DFT results

[r2SCAN] gamma-CuTi (space group P4/nmm), strained +4.5% in shear between [100] and [001]: mean distance to the nearest neighbour = 2.537 Å, shortest distance from Cu to its first shell of neighbours = 2.493 Å, longest distance from Cu to its first shell of neighbours = 2.718 Å
[r2SCAN+D3(BJ)-ATM] orthorhombic AsBi2Sb5Ti4 (space group Amm2), +1.2% (010) biaxial strain: volume = 21.8 Å³/atom